First-principles data

With DFT-r2SCAN, we obtain for PdCuAu [I4mm] a field gradient Vzz (Au) of -0.70 ×10²¹ V/m², a field gradient's asymmetry (Au) of 0.00, a quadrupole coupling size (Au) of 9.28 MHz and a highest NQR line (Au) of 4.64 MHz.